HfTaAl6 in P4/mmm by DFT (r2SCAN) → G 107 GPa, modulus of elasticity 251 GPa